Hg2Zn2SeTe3 [P-4m2]; MACE-MPA-0 (machine-learned potential); lowest q = 0 optical phonon frequency ν_opt (minus sign if imaginary): 21.95 cm-1
CaBi2SnO6 [R3]; r²SCAN; lowest q = 0 optical phonon frequency ν_opt (minus sign if imaginary): 73.66 cm-1; orientationally averaged electronic relative permittivity εr,∞: 5.036; static refractive index n(0) averaged over directions: 2.244; optical birefringence (extraordinary minus ordinary): -0.060
Sn2GeSe3 [P3m1], ε_biax = +1.6% in the (11-20) plane, all other strains zero; r²SCAN; lowest q = 0 optical phonon frequency ν_opt (minus sign if imaginary): 38.71 cm-1
AcKSe2 [R-3m], (0001) biaxial strain, ε = -3%; r²SCAN; lowest q = 0 optical phonon frequency ν_opt (minus sign if imaginary): 88.46 cm-1; orientationally averaged electronic relative permittivity εr,∞: 4.557; static refractive index n(0) averaged over directions: 2.135; optical birefringence (extraordinary minus ordinary): -0.222